PET-OMat-S (machine-learned potential) run on Ta2NiAl3 (P63/mmc) finished: cell volume per atom = 14.8 Å³ per atom
LDA run on KRbAsOF₅ (Imm2) finished: cell volume per atom = 14.8 Å³ per atom